First-principles data

P21/c-phase HfO2 with 12.5% of cation sites Gd, 6.25% of cation sites Ce and 3.12% of O sites vacant to compensate charge, fully relaxed, single Hf26Gd4Ce2O62 SQS
functional: DFT-PBEsol
remark: not checked against measurements
average high-frequency dielectric constant ε_∞: 4.97

monoclinic (P21/c) HfO2 with Sr on 3.12% of the cation sites and compensating vacancies on 1.56% of the O sites, stress-free, one quasi-random Hf31SrO63 cell
functional: r2SCAN+rVV10
remark: not checked against measurements
average high-frequency dielectric constant ε_∞: 4.53

O-deficient, Mn-doped monoclinic Hf0.5Zr0.5O2 (P21/c), 9.38% of cation sites holding Mn and 4.69% of O sites empty for charge neutrality, fully relaxed, single Zr15Hf14Mn3O61 SQS
functional: r2SCAN+rVV10
remark: not checked against measurements
average high-frequency dielectric constant ε_∞: 4.67

monoclinic (P21/c) Hf0.25Zr0.75O2 with Ce on 3.12% of the cation sites, stress-free, one quasi-random Zr24Hf7CeO64 cell
functional: DFT (LDA)
remark: not checked against measurements
average high-frequency dielectric constant ε_∞: 5.30

m-HfO2 (space group P21/c) with substitutional Gd at 3.12% of cation sites and F at 1.56% of anion sites, fully relaxed, single Hf31GdO63F SQS
functional: DFT-HSE06
remark: not checked against measurements
average high-frequency dielectric constant ε_∞: 4.23

Hf0.5Zr0.5O2 in the tetragonal P42/nmc phase with 3.12% silicon substitution on the cation sublattice, fully relaxed, single Zr16Hf15SiO64 SQS
functional: DFT (LDA)
remark: not checked against measurements
average high-frequency dielectric constant ε_∞: 5.36

monoclinic P21/c ZrO2 co-doped with Sr (3.12%) and W (3.12%) on the cation sublattice, fully relaxed, single Zr30SrWO64 SQS
functional: DFT (LDA)
remark: not checked against measurements
average high-frequency dielectric constant ε_∞: 5.36

lanthanum-doped tetragonal HfO2 (space group P42/nmc) with La on 6.25% of its cation sites and compensating vacancies on 1.56% of its O sites, -2% biaxial strain relative to the polar phase's (111) plane, lowest-energy orientation for this phase, one Hf30La2O63 SQS cell
functional: DFT-r2SCAN
remark: not checked against measurements; the tetragonal cell is distorted, and is tetragonal only on average
average high-frequency dielectric constant ε_∞: 4.69